DFT results

SnCdSe2, 2D form, uniaxial strain εxx = +3%, x ∥ shortest lattice vector by r2SCAN+D3(BJ) → orientationally averaged effective hole mass (harmonic average) 0.705 m0, strain energy 4.245 meV atom⁻¹, 2D uniaxial stress σ (positive in tension) 0.814 N/m
GaBN2 in P-6m2 by DFT-PBEsol (remark: doubtful) → orientationally averaged effective hole mass (harmonic average) 0.516 m0
K2PdC2 in P-3m1, on the lattice of Rb2PdC2 by rSCAN (remark: doubtful) → orientationally averaged effective hole mass (harmonic average) 0.739 m0
Mg5ZnO6 in C2/m by AM05 (remark: doubtful) → orientationally averaged effective hole mass (harmonic average) 1.553 m0
GeSi13 in R3m, +1% (0001) biaxial strain by GFN1-xTB (tight binding) → orientationally averaged effective hole mass (harmonic average) 0.304 m0
InGaAlN3 in Cm by DFT-PBEsol (remark: doubtful) → orientationally averaged effective hole mass (harmonic average) 0.421 m0
TiGeSiO6 in P2, -1.2% [001] uniaxial strain by mBJ (remark: doubtful) → orientationally averaged effective hole mass (harmonic average) 3.323 m0
rutile-type ZnF2, +1.5% [001] uniaxial strain by PBE+D3 (remark: doubtful) → orientationally averaged effective hole mass (harmonic average) 3.309 m0
ordered Mg0.375Cd0.25Zn0.375O in P3m1, +3% [1-100] uniaxial strain by PBE+D3 → orientationally averaged effective hole mass (harmonic average) 0.797 m0
tetragonal K2SnCl6 by DFT-PBE (remark: doubtful) → orientationally averaged effective hole mass (harmonic average) 1.839 m0
ordered In0.625Ga0.125Al0.25N in Cm, -2.4% (001) biaxial strain by DFT-PBEsol → orientationally averaged effective hole mass (harmonic average) 0.278 m0, strain energy 13.30 meV atom⁻¹, mean in-plane normal stress in the tension-positive convention -6.561 GPa
ordered CuCl0.2Br0.8 in I4/mmm by DFT (r2SCAN) → orientationally averaged effective hole mass (harmonic average) 0.834 m0
ordered Ba0.25Sr0.75SiN2 in Cm, -1.5% (001) biaxial strain by revPBE+D3(BJ) → orientationally averaged effective hole mass (harmonic average) 0.809 m0
Ga5AlN6 in R3 by r2SCAN+rVV10 → orientationally averaged effective hole mass (harmonic average) 0.494 m0
ordered PbHf0.5Ti0.5O3 in P4/mmm by DFT-PBE (remark: doubtful) → orientationally averaged effective hole mass (harmonic average) 0.463 m0
CdSn3O4 in P3m1 by AM05 → orientationally averaged effective hole mass (harmonic average) 4.088 m0
CdZrF6 in R-3m by DFT-PBEsol (remark: doubtful) → orientationally averaged effective hole mass (harmonic average) 2.464 m0
ordered Mg0.5Zn0.5O in P-3m1 by WC → orientationally averaged effective hole mass (harmonic average) 1.233 m0
WMoS2Se2 in P-6m2, +1% uniaxial strain along [1-100], other dimensions held by DFT-PBE → orientationally averaged effective hole mass (harmonic average) 0.730 m0
Al6P5As in Pmm2 by DFT-PBE → orientationally averaged effective hole mass (harmonic average) 0.435 m0
CaNb2O6 in P42/mnm, -1.2% (001) biaxial strain by PW91 → orientationally averaged effective hole mass (harmonic average) 2.326 m0
Al3B5N8 in Cm, +1% [100] uniaxial strain by DFT-PBEsol (remark: doubtful) → orientationally averaged effective hole mass (harmonic average) 0.758 m0
Cs2NaInCl6 in P4/mmm, at 8 GPa by DFT (LDA) (remark: doubtful) → orientationally averaged effective hole mass (harmonic average) 1.403 m0
ordered Cs2Sn0.5Ge0.5Br6 in R-3m, under +2.25% shear between [1-100] and [0001] by DFT-PBEsol (remark: doubtful) → orientationally averaged effective hole mass (harmonic average) 1.222 m0
21R-SiC, under biaxial strain of +1.5% in the (11-20) plane, other dimensions fixed by DFT (LDA) → orientationally averaged effective hole mass (harmonic average) 0.669 m0, mean in-plane normal stress in the tension-positive convention 8.421 GPa [observed: unstrained SiC (6H, P63mc): hole mass = 1 m_e]
AlIn2Ga3N6 in Cm, +1% uniaxial strain along [100] by DFT-PBE → orientationally averaged effective hole mass (harmonic average) 0.333 m0, strain energy 0.842 meV atom⁻¹, axial stress under uniaxial loading (tensile positive) 2.188 GPa
ReO3-type WO3, ε = -4.5% along [001], all other strain components zero by vdW-DF-cx (remark: doubtful) → orientationally averaged effective hole mass (harmonic average) 1.624 m0
PdBr2 in C2/c by GLLB-SC → orientationally averaged effective hole mass (harmonic average) 1.690 m0
K3Na3Cu6As4 in Cm by DFT-PBEsol → orientationally averaged effective hole mass (harmonic average) 0.509 m0
GaAl2N2P in P21, +1% [100] uniaxial strain by GLLB-SC (remark: doubtful) → orientationally averaged effective hole mass (harmonic average) 0.569 m0
SnC in P63mc by DFT-PBEsol → orientationally averaged effective hole mass (harmonic average) 0.221 m0
ordered Sn0.5Ge0.5Te in P21/m by rev-vdW-DF2 (remark: doubtful: the gap is so narrow that the bands may be inverted) → orientationally averaged effective hole mass (harmonic average) 0.079 m0